DFT results

NiBi (space group Cmcm, orthorhombic), dilute Nb dopant by r²SCAN (remark: it replaces Bi) => solution enthalpy at the solid solubility limit 1.45 eV, solute relaxation volume -7.4 Å³ per solute atom
(0001) V5Ga2C3 surface (space group R-3m, rhombohedral), Ga termination above V, C and V by r²SCAN => work function Φ 4.3 eV
(010) NiMoO4 surface (space group Cmcm, orthorhombic), 2 O termination above Mo by r2SCAN+U => Δz of surface O (positive away from the slab center) -0.04 Å
guanajuatite (Bi2Se3), (101) surface, Se termination above Se, from the bulk band edges by r2SCAN+rVV10 => IP 6.0 eV
(112) CaZr(AsO4)2 surface (space group I-4m2, tetragonal), 2 O termination above O, from the bulk band edges by HSE => IP 8.4 eV
(010) La2SnO2S3 surface (space group Pnma, orthorhombic), half a plane of SnS termination above S, from the bulk band edges by HSE => electron affinity χ 3.5 eV
(10-12) SrMg2P2 surface (space group P-3m1, trigonal), P termination above Mg, from the bulk band edges by HSE => IP 4.8 eV
(001) ScRh2Si2 surface (space group I4/mmm, tetragonal), half a plane of Sc termination above Si by r²SCAN => surface energy per unit area 1.7 J m⁻²
(001) Sn2GeF8 surface (space group C2/m, monoclinic), Sn termination above F, from the bulk band edges by HSE => electron affinity χ 2.1 eV
(0001) C14 ScRu2 surface, half a plane of Ru termination above Sc by r²SCAN => Δz of surface Ru (positive away from the slab center) -0.21 Å
zinc-blende GeSi (space group F-43m), Y on Ge's site by r2SCAN with HSE06 band edges => transition level ε(0/-) measured from the VBM 0.41 eV, transition level ε(0/-) measured down from the CBM 0.69 eV
(012) CuBSeS surface (space group I2_12_12_1, orthorhombic), S termination above Cu2B2Se2 by r²SCAN => surface energy per unit area 0.4 J m⁻²
(10-10) hexagonal Na3P surface, half a plane of Na termination above Na2P, from the bulk band edges by HSE => IP 2.9 eV
ZnAlSbTe (space group R3m, rhombohedral), O at the Sb position (OSb), in the growth regime where the defect forms most readily by r2SCAN+rVV10 with HSE06 band edges => energy of formation for net charge +1 with the electron chemical potential at the VBM 2.46 eV, energy of formation for net charge 0 with the electron chemical potential at the VBM 3.75 eV, energy of formation for net charge -1 with the electron chemical potential at the VBM 4.08 eV, energy of formation for net charge -2 with the electron chemical potential at the VBM 6.26 eV, energy of formation for net charge -3 with the electron chemical potential at the VBM 8.08 eV
(010) monoclinic MnGeO3 surface, 2 O termination above Mn, from the bulk band edges by HSE => IP 6.3 eV
hexagonal BN, Be at the B position next to C at the N position (BeB–CN) by HSE => transition level ε(+/0) measured from the VBM 0.26 eV, transition level ε(+/0) measured down from the CBM 5.29 eV, transition level ε(0/-) measured from the VBM 1.87 eV, transition level ε(0/-) measured down from the CBM 3.68 eV, transition level ε(-/2-) measured from the VBM 3.49 eV, transition level ε(-/2-) measured down from the CBM 2.06 eV